Formula	System	Method	Remark	Infrared intensity per cell for polarization perpendicular to the surface [km/mol]
α-cristobalite SiO2(101) surface with 4.9 single silanol groups per nm²	band of the Si-O stretch of OH bonded to Hf and Si (one mode per cell) at the reacting site before the step O-HfCl3* + H2Se → O-HfCl2(SeH)* + HCl (earlier: HfCl4 binds at O-H and loses Cl as HCl), A_cell = 1.6 nm²	HSE06-D3(BJ)	not checked against measurements; less sure, as it couples to atoms that were held	50